{"formula": "gaseous Mg(iPr)Cl", "case": "name: chloro(isopropyl)magnesium", "xc": "G0W0@ωB97X-D3(BJ)//ωB97X-D3(BJ)", "remark": "not checked against measurements", "binding energy of occupied level 8 (counted from the highest, with levels of like energy grouped) [eV]": 15.0, "binding energy of occupied level 9 (counted from the highest, with levels of like energy grouped) [eV]": 15.4, "binding energy of occupied level 10 (counted from the highest, with levels of like energy grouped) [eV]": 18.8, "binding energy of occupied level 11 (counted from the highest, with levels of like energy grouped) [eV]": 22.3, "binding energy of occupied level 12 (counted from the highest, with levels of like energy grouped) [eV]": 23.8, "binding energy of occupied level 13 (counted from the highest, with levels of like energy grouped) [eV]": 24.4}
{"formula": "4H-SiC", "case": "As_{Si}–C_{i} complex, minimum-energy configuration at every charge state", "xc": "r²SCAN", "remark": "not checked against measurements", "lowest principal value of the elastic dipole (positive if it expands the crystal) (charge -1, Fermi level at the valence band top) [eV]": 10.1, "middle principal value of the elastic dipole (positive if it expands the crystal) (charge -1, Fermi level at the valence band top) [eV]": 13.6, "highest principal value of the elastic dipole (positive if it expands the crystal) (charge -1, Fermi level at the valence band top) [eV]": 38.6}